Simulation summary

## amorphous form of InGaZnO4, Ga atom (with a share of the trapped electrons; neighbours O at 1.96, 2.04, 2.10 and 2.20 Å; nearest metal In at 2.74 Å; 3.24 Å from the defect) at interstitial H (charge -1; as a hydroxyl; nearest metals Ga at 2.5 Å, Ga at 2.7 Å, In at 2.8 Å, Ga at 3.2 Å and Zn at 3.2 Å)
r²SCAN results
remark: not checked against measurements; a learned potential made the glass; it may ionize in a larger cell; metals trap two of the electrons, and in HSE06 such forms are almost never as stable as charge +1; includes a lasting rearrangement of the glass; without the cell's charged background, about 0.2 eV higher per unit of positive charge; with the core hole its sign may differ
initial-state Ga 1s core-level binding energy shift relative to the Ga average in the defect-free film: 0.40 eV
initial-state ΔBE(Ga 1s) vs. the same atom without the defect: -0.09 eV